DFT results

When Zn_Mg⁰ in MgAu2ZnAl in P3m1, No. 156 (supercell size: 30 atoms) is calculated with r²SCAN, the density of states within about 0.4 eV of the Fermi level is 0.234 states/eV per atom. We ran PBEsol on P_N (4-fold site) in LaZrTaN3 in P21/m, No. 11 (substitution level 1/12) and found that its density of states within about 0.4 eV of the Fermi level is 0.330 states/eV per atom. When WC-type molybdenum mononitride in P-6m2, No. 187 is calculated with MS-B86bl, the density of states within about 0.4 eV of the Fermi level is 0.551 states/eV per atom. We ran mBEEF on Cd substituting for Ag (11-fold site) in YAg6Al4 in P-6m2 (1 in 18) and found that its density of states within about 0.4 eV of the Fermi level is 0.294 states/eV per atom. We ran rVV10 on Va_P⁰ in HgP2 in P-3m1, No. 164 (supercell size: 27 atoms) and found that its density of states within about 0.4 eV of the Fermi level is 0.216 states/eV per atom. We ran r²SCAN on Co_Ir (site 2 of 3) in La2Ir5B4 in Fmmm, No. 69 (substitution level 1/15) and found that its density of states within about 0.4 eV of the Fermi level is 0.279 states/eV per atom. When K_La in LaIr3Pt2 in P6/mmm, No. 191 (substitution level 1/6) is calculated with PBEsol, the density of states within about 0.4 eV of the Fermi level is 0.879 states/eV per atom. We ran OFR2 on Nb2MoVS8 in Pmm2 and found that its density of states within about 0.4 eV of the Fermi level is 0.423 states/eV per atom, its spin polarisation near the Fermi level is -15.69 % and its largest spin moment on one atom is 1.142 μB.